Formula	Symmetry	Case	Theory	Remark	Electron affinity [eV]	measured
cadmium(II) selenide (CdSe)	P4₂/mnm	(1 1 0)-oriented surface, d_slab = 7.9 Å	PBEsol	-	4.38	CdSe (wurtzite, P63mc): electron affinity = 4.95 eV (300 K)
(1 0 0) Fr1 Rb2 Ta1 Te4 surface	I4̄2m	d_slab = 8.7 Å	HSE06	-	3.13	-
Ge6 Se8 Sn1	-	Va_Ge⁰ in a sheet, cell size N_atoms = 30	GAM	-	4.55	-
Rb2TiBr4I2	C2/m	(001) surface, 12.4 Å film	SCAN+rVV10	-	4.57	-
(1 0 0) Ag2 Be1 S4 Sn1 surface	I4̄	d_slab = 14.1 Å	HISS	-	3.46	-
(1 0 0) Cs1 S2 Se1 Ti1 surface	P1̄	d_slab = 16.1 Å	r2SCAN	-	4.08	-
(0 0 1) Mo2 Ru1 Te4 surface	P1̄	d_slab = 14.1 Å	r2SCAN	-	4.71	-
(112̄0) Hg1 Pb1 Sr1 surface	P6₃mc	d_slab = 5.0 Å	PBEsol	-	3.16	-
yttrium(III) iodide (YI₃)	-	2D slab	HSE06	-	3.48	-
InGaS3	Cmc21	sheet, 2 layers	rev-vdW-DF2	-	5.10	-
zinc(II) oxide (ZnO)	Pbca	(1 0 0)-oriented surface, d_slab = 8.2 Å	HSE06	-	3.54	ZnO (P63mc): electron affinity = 4.35 eV (approximate)
SnGe2	Imma	(110) surface, 4.0 Å film, hydrogen-capped	PBEsol	-	2.84	-
strontium tin oxide (SrSnO₃)	Cmcm	(1 1 0)-oriented surface, d_slab = 6.1 Å	PBEsol	-	3.77	-
AsP	R-3m	sheet, 1 layer	BEEF-vdW	doubtful	3.87	-
magnesium zirconium trioxide (MgZrO₃)	R3̄	(112̄0)-oriented surface, d_slab = 8.0 Å	OFR2	-	2.57	-
(0 1 0) ordered Mg₀.₅Cd₀.₅Te surface	C2/m	d_slab = 4.2 Å	PBEsol	-	3.86	-
Bi1 Ga1 Sb2 Se6	-	2D slab	LDA	-	4.89	-
(112̄0) Cd4 Se2 Te3 Zn1 surface	R3m	d_slab = 4.4 Å	r2SCAN	-	3.39	-
(1 1 0) ordered Sn₀.₂Ge₀.₈ surface	I4₁/a	H-terminated 9.8 Å slab	PBEsol	-	3.57	-
(1 1 0) ordered MgS₀.₅Se₀.₅ surface	I4̄2d	d_slab = 10.2 Å	PBEsol+D3(BJ)	-	3.30	-
La1 P1 Te1	-	slab model of the (010) surface, approximately 8 Å thick, indexed in the ordered unit cell, with S on the outermost Te sites	r2SCAN	-	3.88	-
(0 1 0) ordered Mg₀.₂₅Zn₀.₇₅S surface	Cm	d_slab = 7.7 Å	r2SCAN+D3(BJ)	-	3.19	-
(1 0 0) Ag1 F1 Pb1 Se1 surface	P4/nmm	d_slab = 8.2 Å	LDA	-	3.87	-
tin monoarsenide (SnAs)	R3m	2D slab, 3-layer stack	HSEsol+SOC	doubtful	4.39	-
Pt1 S2 Se2 Sn1	Cm	2D slab, 2-layer stack	LDA	doubtful	4.81	-
SrVZnF6	P312	(11-20) surface, 10.8 Å film	vdW-DF-cx	-	2.47	-
Cr2 Mn1 O8	P3̄	2D slab, 1L	r2SCAN+rVV10	-	7.15	-
zinc molybdenum oxide (ZnMoO₄)	C2/c	2D slab, 1L	vdW-DF-C09	-	4.76	-
As2 Cs2 Ga2 O1	-	slab model of the (110) surface, approximately 8 Å thick, indexed in the ordered unit cell, with Tl on the outermost Cs sites	r2SCAN	-	2.97	-
(0 1 0) Ag1 Bi2 F1 O3 surface	P2₁/m	d_slab = 5.3 Å	r2SCAN+D4	-	3.10	-
In1 Sb1 Se1	-	Pb_Sb (site 2 of 2) in a sheet, 1 of 12 replaced	HSEsol	doubtful	4.78	-
Al2SbBi	I-42d	(110) surface, 17.7 Å film	sX-LDA	-	4.10	-